DFT results

When a C atom (in C4H12NSi; bonded to 2 H, N and C; one of 2 alike) of the adsorbed product of the step O-H* + SiH2(NEt2)2 → O-SiH2(NEt2)* + HNEt2 on hydroxylated ($\bar{1}$11) surface of monoclinic HfO$_{2}$ with 2.3 terminal and 2.3 bridging OH groups per nm² (surface coverage 0.76 nm⁻²) is calculated with r²SCAN on r²SCAN+rVV10 geometries (remark: the product may have lower forms), the C Bader charge (ground state) is 0.28 e, the Bader charge on C in the core-hole state, including the charge of the hole is -0.80 e, the number of electrons gained by the adsorbate on core-hole formation from Bader analysis, which overestimates the charge transfer is 0.13 and the range (max − min) of C 1s shifts over like atoms in the initial-state approximation is 0.08 eV.